Calculated properties

Crystal & Symmetry & System & Functional & Remark & Result \\
\hline
Sr4Au2N & I4/mmm & (100) surface, 10.1 Å film & rev-vdW-DF2 & doubtful & density of states within about 0.2 eV of the Fermi level 0.477 states/eV per atom \\
Mo3ReS4Se4 & Imm2, #44 & Re_i⁰, 24 atoms per supercell & r²SCAN+rVV10 & doubtful: the cells may differ in a second way, such as a distortion that only some of them made, so their differences needn't come from the stated change & largest shift of a host atom 1.132 Å \\
FrBe2BO3F2 & R32 & neutral Fr vacancy, 36-atom cell & LAK & - & net spin moment of the cell 1 μB; largest spin moment on one atom 0.083 μB \\
Zr3AlN & - & (110) surface slab, about 10 Å thick, with gallium in place of the outermost aluminum & HSE06 & - & work function 3.19 eV \\
FrMnBr3 & P63/mmc, #194 & - & r²SCAN+rVV10 & not the ground state & net magnetic moment 1.00 μB per atom \\
Ag5Se4 & I4/m & - & PET-MAD-S 1.6 (machine-learned potential) & - & volume 25.5 Å³ per atom \\
Mg2CuNiGe2 & Ibam, #72 & (010) facet, slab thickness = 6.2 Å & r2SCAN & - & surface energy 0.89 J/m² \\
Y2NiF8 & C2/m, #12 & (110) facet, slab thickness = 16.5 Å & LDA & doubtful: it includes the strain energy of another functional's geometry & surface energy 1.26 J/m² \\
WOBr2I2 & C2/m, #12 & - & r²SCAN+rVV10 & - & lattice constant a 13.22 Å; lattice constant b 3.773 Å; lattice constant c 9.172 Å; β of the conventional cell 132.1 ° \\
SiP & - & P_Si⁰ in a sheet, supercell of 64 atoms, under phosphorus-rich conditions & PET-OMAD-S (machine-learned potential) & - & formation energy 0.68 eV \\
Sr3HfFe2O9 & P-3m1, #164 & Ru_Fe, sublattice concentration 1/6 & r2SCAN & doubtful: the cells may differ in a second way, such as a distortion that only some of them made, so their differences needn't come from the stated change & largest spin moment on one atom 3.748 μB \\
ordered In0.75Al0.25P & R-3m, #166 & (11-20) facet, slab thickness = 7.6 Å & r²SCAN+D4 & - & surface energy 0.76 J/m² \\